Calculated properties

With PBE0-D3(BJ)/SMD//B3LYP-D4, we obtain for the aqueous cleavage of the Si-As bond of Si(OH)3-AsH2 (a cluster model of arsenic-doped silicon) by OH⁻ (3 further explicit waters, etchant at 1 mol/L, associative path) (remark: this method missed its lab check) a Gibbs free energy barrier at 25 °C (largest rise from the reactants or any preceding minimum) of 61.8 kJ mol⁻¹ and a common logarithm of the transition-state theory (TST) rate per bond per second in 1 molar etchant at 25 °C of 2.0. With r2SCAN+rVV10, we obtain for an unsupported 8-cation-layer ZrO$_2$ (010) slab cleaved from the antipolar Pbca phase (Miller indices referred to a 10.1 × 5.3 × 5.1 Å cell, clean surface) (remark: not checked against measurements) a distance between cation planes 1 and 2, counting inward from the surface (average of top and bottom faces) of 2.521 angstrom, a distance between cation planes 2 and 3, counting inward from the surface (average of top and bottom faces) of 2.643 angstrom, a distance between cation planes 3 and 4, counting inward from the surface (average of top and bottom faces) of 2.635 angstrom and a distance between cation planes 4 and 5, counting inward from the surface (average of top and bottom faces) of 2.629 angstrom. With B2GP-PLYP-D3(BJ)//ωB97X-D3(BJ), we obtain for the gas-phase dissociative electron attachment e⁻ + Hdmap → (CH3)2NCH2C(CH3)OH⁻ + H (parent molecule: 1-dimethylamino-2-propanol) (remark: not checked against measurements) a thermochemical reaction threshold ΔE(0 K) of 3.94 eV. Calculations on gaseous MoOCl(NEtMe) (name: chloro(ethylmethylamido)oxomolybdenum) with ωB97X-D3(BJ) (remark: a ground state's spin is unsure) yield an energy of zero-point vibrations of 3.139 eV.